crystal	symmetry	case	method	remark	result
reaction Ti(N(CH3)2)2Cl2(g) + 3 SiH2I2(g) → TiSi2(s) + 2 CH3NCH2(g) + SiCl2(g) + H2(g) + 6 HI(g)	-	-	CCSD(T) with measured sublimation enthalpies and rev-vdW-DF2's formation energy of the solid	-	reaction enthalpy at 298 K 7.21 eV
amorphous indium gallium zinc oxide with an atomic ratio of In:Ga:Zn = 2:3:1	-	O atom (bonded to 2 In, 1 Ga and 1 Zn; to 2 In and 1 Ga without the defect; 3.72 Å from the defect) at interstitial H (charge +1; as a hydroxyl; nearest metals Ga at 2.4 Å, Ga at 2.5 Å, Ga at 2.6 Å, In at 2.8 Å and Zn at 2.8 Å)	LAK on r2SCAN geometries	such values missed their lab check; a learned potential made the glass	¹⁷O quadrupole coupling C_Q (eQV_zz/h) 3.68 MHz
h-BN	P63/mmc, #194	carbon–carbon defect pair (C(B)–C(B)), at the measured lattice, charge +1, spin 1/2, about C2v symmetry, nucleus: B with 3 N at 1.44 to 1.47 Å, 2.5 Å from the atom with the most spin, mean of 2 alike	DFT-HSE06	in a test radical the isotropic part was over 25% off the all-electron value	principal ¹¹B hyperfine coupling constant of smallest magnitude -0.69 MHz; intermediate-magnitude principal value of the ¹¹B hyperfine tensor 0.96 MHz; principal ¹¹B hyperfine coupling constant with the largest absolute value 4.23 MHz; core polarisation term of the ¹¹B isotropic HFCC -2.46 MHz
4H-SiC	-	substitutional indium on the silicon site, 4H, Si(h) site, q = -1	r2SCAN + T-matrix	not checked against measurements; the defect's scattering is probably a little low; a charged defect's resonance can depend on the cell's size	lowest resonance frequency of phonon scattering from scattering phase shifts, sharp and broad resonances alike 4.5 THz
a Si vacancy near the interface of HfO2 on Si(001)	-	0.3 Å into the Si from interface 2, the lower (001) face of Si against HfO2, at a site bonded to 2 O + 2 Si	DFT-HSE06	one site in one model; shallow levels aren't counted; includes a wider rearrangement of the stack	preferred charge state for a Fermi level at the Si valence-band edge 2 e; thermodynamically stable charge state for EF at the Si CBM 0.00 e
an O vacancy near the interface of monoclinic ZrO2(001) on amorphous SiO2	-	0.5 Å into the monoclinic ZrO2 from interface 2, at a site bonded to 1 Si + 2 Zr	DFT-HSE06	one site in one model; a nearby site is lower; a lower state of another sort isn't counted; this method missed its lab check	(+2/0) charge transition level above the VBM of monoclinic ZrO2 4.07 eV; energy of the monoclinic ZrO2 CBM above the (+2/0) defect transition level 1.13 eV; (+2/0) charge transition level above the VBM of amorphous SiO2 4.70 eV; (+2/0) charge transition level below the CBM of amorphous SiO2 2.78 eV
elementary step *PO → *O + *P on Rh(100)	-	-	rev-vdW-DF2	not checked against measurements	energy change of the surface reaction, each species adsorbed on its own 0.01 eV
hydroxylated bixbyite Y2O3(111), with 3.1 bridging OH per nm²	-	etch step HBr(g) → Br (on 1 Y) + H (on 1 O) (HBr splitting its H-Br bond, starting over Y and O), surface area of 1.94 nm² per cell	r2SCAN+rVV10	not checked against measurements; no saddle was found	energy barrier from the start of the reaction path 0.00 eV
polar orthorhombic HfO2	Pca21, #29	titanium–magnesium defect pair (Ti(Hf)–Mg(Hf)), minimum-energy configuration at every charge state	DFT-r2SCAN	not checked against measurements	P_min (q = -2, EF at VBM), lowest principal value of the elastic dipole tensor Pij (P > 0 for expansion) -4.5 eV; elastic dipole P_mid (intermediate eigenvalue, positive for outward expansion of the crystal), charge -2, EF = VBM -0.8 eV; maximum principal elastic dipole, charge -2, EF − E_VBM = 0 (positive for expansion) 0.5 eV
4-atom Rh cluster on bare hexagonal La2O3(0001)	-	most favorable stacked or standing-up configuration	r2SCAN+rVV10	-	minimum Rh–Rh distance within the cluster 2.43 Å; nearest-neighbour distance to surface O 2.05 Å; Bader charge transfer from the cluster to the support (positive when the cluster loses electrons) -0.05 e; Hirshfeld-partitioned net spin moment on the supported cluster 0.1 μ_B; adhesion energy from a single-point free-cluster reference at the supported geometry (positive if bound) 4.86 eV
Ta substituting for Al at the Σ3 (111)[1-10] symmetric tilt grain boundary in CsCl-type RuAl	-	one solute atom per 0.62 nm²	DFT-r2SCAN	not checked against measurements; the fracture surfaces are metastable	change in Griffith work of interfacial separation per solute atom (Rice-Wang, negative if embrittling), solute at the energetically preferred site on either fracture surface -0.54 eV; solute-induced change in work of separation, with the solute at its most stable site on either fracture surface -0.14 J m-2; free surface segregation energy E_seg (bulk RuAl substitutional reference, solute in its lowest-energy site on either fracture surface, exothermic negative) 0.09 eV
a-Si:H with 10 at.% H (H12Si108 model)	-	reaction Si-H + CH3OH → Si-OCH3 + H2 of one molecule with one Si-H bond, d(Si–H) = 1.5 Å, site selected for a low-lying TS, Si attacked (Si–H 1.50 Å, Si–Si 2.35, 2.45, 2.49 Å), H leaving (bonded to 1 Si)	rev-vdW-DF2 on r2SCAN+rVV10 geometries	barely checked against measurements; a learned potential made the glass; other bonds change too; probably about 0.2 eV too low, to judge by coupled cluster on molecules	activation energy relative to the molecule's lowest-energy state next to the bond 1.54 eV